At the HSE06 level, a (10-10)-oriented slab of Sb2 Sn1 Ti6 (approximately 12 Å thick, indexed in the unit cell of the ordered structure) shows a vacuum work function of 3.84 eV.

At the r2SCAN level, the neutral vanadium vacancy (Vac_V) (next to 4 Co and 4 V) in Co1 V5 in Cmmm, #65 (supercell of 36 atoms) shows a density of states N(E) averaged over approximately EF ± 0.4 eV of 1.112 states/eV per atom.